First-principles data

crystal	case	method	remark	result
amorphous SiO2 with 4.1 OH per nm²	Si atom (in C4H13N2Si; bonded to H and 2 N, and to O of the surface) of the adsorbed product of the step O-H* + SiH(NMe2)3 → O-SiH(NMe2)2* + HNMe2, coverage 0.69 per nm²	HSE06 ΔSCF on r2SCAN+rVV10 geometries	not checked against measurements; one small patch, and a learned potential made the glass; the surface is metastable, as it has a lower form; the product may have lower forms	core-level Si 2p3/2 binding-energy shift (relative to Si bonded to H and 3 N in gaseous SiH(NMe2)3) 1.09 eV
HfO$_2$(-111) (monoclinic, clean surface)	Si atom (in SiH3; bonded to 3 H, and to O of the surface) of reacted SiH4 (split into SiH3 (on O) and H (on Hf)), coverage 0.76 per nm²	PBEsol ΔSCF on r2SCAN+rVV10 geometries	not checked against measurements; other products may be lower	ΔE$_B$(Si 2p3/2) relative to Si bound to 4 H in SiH$_4$(g) -1.33 eV
bare Ru(0001)	Si atom (in ClSi; bonded to Cl, and to 3 Ru of the surface) of reacted Si2Cl6 (split into ClSi (on Ru), 3 × Cl (on Ru) and Cl2Si (on Ru)), coverage 0.99 per nm²	PBEsol ΔSCF on r2SCAN+rVV10 geometries	not checked against measurements; other products may be lower	Si 2p3/2 XPS chemical shift vs. Si bonded to 3 Cl and Si in Si$_2$Cl$_6$ vapor with the adsorbate-free substrate's work function added -3.91 eV
clean α-Al$_2$O$_3$(0001) surface	Si atom (in SiH2; bonded to 2 H, and to 3 O of the surface) of reacted SiH2Cl2 (split into SiH2 (on O) and 2 × Cl (on Al)), coverage 0.73 per nm²	r2SCAN ΔSCF on r2SCAN+rVV10 geometries	not checked against measurements; other products may be lower	Si 2p3/2 core-electron binding energy shift (ΔCEBE) from Si attached to 2 H and 2 Cl in an isolated SiH$_2$Cl$_2$ molecule -2.27 eV; ΔE$_{initial}$(Si 2p3/2) relative to Si bonded to 2 H and 2 Cl in SiH$_2$Cl$_2$(g) -1.14 eV; final-state component of the Si 2p3/2 CLS vs Si bonded to 2 H and 2 Cl in SiH$_2$Cl$_2$(g) -1.13 eV
Ir(111) with a quarter monolayer of O adsorbed at fcc hollows in a (2×2) pattern	Si atom (bonded to H and 3 C) of intact adsorbed SiHMe3, coverage 0.98 per nm²	RPBE ΔSCF on r2SCAN+rVV10 geometries	not checked against measurements; at best metastable, as a reacted form is lower	core-level Si 2p3/2 binding-energy shift (relative to Si bonded to H and 3 C in gaseous SiHMe3, after adding the adsorbate-free surface's work function) -0.38 eV
clean RuAl(110)	Si atom (in Cl2Si; bonded to 2 Cl, and to 2 Ru of the surface) of reacted Si2Cl6 (split into Cl3Si2 (on Ru) and 3 × Cl (on Al and Ru)), coverage 1.00 per nm²	RPBE ΔSCF on r2SCAN+rVV10 geometries	not checked against measurements; other products may be lower	Si 2p3/2 XPS chemical shift vs. Si bonded to 3 Cl and Si in Si$_2$Cl$_6$ vapor with the adsorbate-free substrate's work function added -3.70 eV